Calculated properties

* InN, isotropic average: r2SCAN + Boltzmann transport (3- and 4-phonon and isotope scattering) (remark: only informally compared with measurements) κph at T = 200 K 205 W m⁻¹ K⁻¹, κph at T = 300 K 118 W m⁻¹ K⁻¹, κph at T = 400 K 80.7 W m⁻¹ K⁻¹, κph at T = 600 K 47.8 W m⁻¹ K⁻¹; vs observed: thermal conductivity = 1 W/(cm K), or 100 W/(m K) (wurtzite, 300 K)
* β-SiC, Zn-for-Si substitution, charge state 0, 2 unpaired spins, defect concentration 1e20 cm⁻³: HSE06 (partly with r2SCAN force constants) + T-matrix and Boltzmann transport (remark: the same calculation in r2SCAN missed its lab check; leaves out scattering by the defect's spin or reorientation; may not be converged in the phonon mesh; rough, as its spin state depends on the k-points) κph at T = 200 K 262 W m⁻¹ K⁻¹, κph at T = 400 K 159 W m⁻¹ K⁻¹, κph at T = 600 K 117 W m⁻¹ K⁻¹
* ZnInGaO4 in R3m, Sn on In's site, ordered model, charge +1, no free-carrier scattering, 1e20 defects/cm³, averaged over directions: HSE06 (partly with r2SCAN force constants) + T-matrix and Boltzmann transport (remark: the same calculation in r2SCAN missed its lab check on dopants that give free carriers; the defect's scattering is probably a little low; the real, disordered material conducts heat much less well) κph at T = 200 K 42.9 W m⁻¹ K⁻¹, κph at T = 400 K 17.4 W m⁻¹ K⁻¹, κph at T = 600 K 10.9 W m⁻¹ K⁻¹
* zinc-blende BP in F-43m, interstitial Al, charge +3, no free-carrier scattering, 1e20 defects/cm³: r2SCAN + T-matrix and Boltzmann transport (remark: this method missed its lab check on dopants that give free carriers) κph at T = 200 K 403 W m⁻¹ K⁻¹, κph at T = 400 K 180 W m⁻¹ K⁻¹, κph at T = 600 K 124 W m⁻¹ K⁻¹
* zinc-blende InP in F-43m, interstitial Cu, charge +1, no free-carrier scattering, 1e20 defects/cm³: r2SCAN + T-matrix and Boltzmann transport (remark: this method missed its lab check on dopants that give free carriers; the defect's scattering is probably a little low; rough, as an atom is too loosely held to be harmonic) κph at T = 200 K 35.9 W m⁻¹ K⁻¹, κph at T = 400 K 20.0 W m⁻¹ K⁻¹, κph at T = 600 K 13.9 W m⁻¹ K⁻¹
* zinc-blende GaSb in F-43m, Al on Ga's site, neutral, 1e20 defects/cm³: HSE06 (partly with r2SCAN force constants) + T-matrix and Boltzmann transport (remark: the same calculation in r2SCAN missed its lab check) κph at T = 200 K 56.3 W m⁻¹ K⁻¹, κph at T = 400 K 26.9 W m⁻¹ K⁻¹, κph at T = 600 K 16.9 W m⁻¹ K⁻¹
* β-Ga2O3 in C2/m, C on O's site, threefold (two tetrahedral Ga neighbors) O site, charge +4, C relaxed off the site, like an interstitial beside a vacancy, no free-carrier scattering, 1e20 defects/cm³, averaged over directions: HSE06 (partly with r2SCAN force constants) + T-matrix and Boltzmann transport (remark: the same calculation in r2SCAN missed its lab check on dopants that give free carriers; the defect's scattering is probably a little low; rough, as an atom is too loosely held to be harmonic) κph at T = 200 K 9.63 W m⁻¹ K⁻¹, κph at T = 400 K 6.58 W m⁻¹ K⁻¹, κph at T = 600 K 5.08 W m⁻¹ K⁻¹
* AlAs, Sb-for-Al substitution, charge state +2, free-carrier scattering neglected, defect concentration 1 × 10²⁰ cm⁻³: PBEsol (partly with r2SCAN force constants) + T-matrix and Boltzmann transport (remark: the same calculation in r2SCAN missed its lab check on dopants that give free carriers; the defect's scattering is probably a little low; from a small supercell, whose images affect the defect strongly) κph at T = 200 K 40.4 W m⁻¹ K⁻¹, κph at T = 400 K 23.7 W m⁻¹ K⁻¹, κph at T = 600 K 16.9 W m⁻¹ K⁻¹
* beta-Si3N4, Ga-for-Si substitution, defect charge -1, conc. 1E20 cm-3, w/o free-carrier scattering, directional avg.: r2SCAN + T-matrix and Boltzmann transport (remark: this method missed its lab check on dopants that give free carriers; the defect's scattering is probably a little low; this method makes the pure crystal's conductivity far too high) κph at T = 200 K 138 W m⁻¹ K⁻¹, κph at T = 400 K 72.9 W m⁻¹ K⁻¹, κph at T = 600 K 51.5 W m⁻¹ K⁻¹
* zinc-blende BAs, H-for-As substitution, neutral, H relaxed off-center, defect concentration 1 × 10²⁰ cm⁻³: HSE06 (partly with r2SCAN force constants) + T-matrix and Boltzmann transport (remark: the same calculation in r2SCAN missed its lab check; from a small supercell, whose images affect the defect strongly) κph at T = 200 K 140 W m⁻¹ K⁻¹, κph at T = 400 K 86.6 W m⁻¹ K⁻¹, κph at T = 600 K 69.6 W m⁻¹ K⁻¹
* cubic BN in F-43m, In-for-B substitution, uncharged defects, concentration 1×10^20 cm^-3: HSE06 (partly with r2SCAN force constants) + T-matrix and Boltzmann transport (remark: the same calculation in r2SCAN missed its lab check; from a small supercell, whose images affect the defect strongly) κph at T = 200 K 398 W m⁻¹ K⁻¹, κph at T = 400 K 301 W m⁻¹ K⁻¹, κph at T = 600 K 266 W m⁻¹ K⁻¹
* Si, Se substitutional, charge state +2, free-carrier scattering neglected, defect concentration 1 × 10²⁰ cm⁻³: r2SCAN + T-matrix and Boltzmann transport (remark: this method missed its lab check on dopants that give free carriers) κph at T = 200 K 132 W m⁻¹ K⁻¹, κph at T = 400 K 67.7 W m⁻¹ K⁻¹, κph at T = 600 K 46.7 W m⁻¹ K⁻¹
* Ge, Se substitutional, defect charge +1, spin moment 1 μB, 1×10²⁰ defects per cm³, phonon-electron scattering not included: r2SCAN + T-matrix and Boltzmann transport (remark: this method missed its lab check on dopants that give free carriers; leaves out scattering by the defect's spin or reorientation; sensitive to a small gap between the defect's levels) κph at T = 200 K 50.4 W m⁻¹ K⁻¹, κph at T = 400 K 29.1 W m⁻¹ K⁻¹, κph at T = 600 K 20.6 W m⁻¹ K⁻¹
* ZnO, O vacancy, defect charge +2, conc. 1E20 cm-3, w/o free-carrier scattering, directional avg.: PBEsol (partly with r2SCAN force constants) + T-matrix and Boltzmann transport (remark: the same calculation in r2SCAN missed its lab check on dopants that give free carriers; the defect's scattering is probably a little low; a lower structure may have been missed; this charge state may not be the stable one) κph at T = 200 K 37.9 W m⁻¹ K⁻¹, κph at T = 400 K 20.5 W m⁻¹ K⁻¹, κph at T = 600 K 13.8 W m⁻¹ K⁻¹
* wurtzite AlN in P63mc, interstitial W, neutral, 1e20 defects/cm³, averaged over directions: HSE06 (partly with r2SCAN force constants) + T-matrix and Boltzmann transport (remark: the same calculation in r2SCAN missed its lab check; from a small supercell, whose images affect the defect strongly) κph at T = 200 K 103 W m⁻¹ K⁻¹, κph at T = 400 K 69.3 W m⁻¹ K⁻¹, κph at T = 600 K 54.6 W m⁻¹ K⁻¹
* monoclinic HfO2 in P21/c, Sn on Hf's site, neutral, 1e20 defects/cm³, averaged over directions: HSE06 (partly with r2SCAN force constants) + T-matrix and Boltzmann transport (remark: the same calculation in r2SCAN missed its lab check; the host's anharmonic force constants fit less well than usual) κph at T = 200 K 19.2 W m⁻¹ K⁻¹, κph at T = 400 K 9.07 W m⁻¹ K⁻¹, κph at T = 600 K 6.15 W m⁻¹ K⁻¹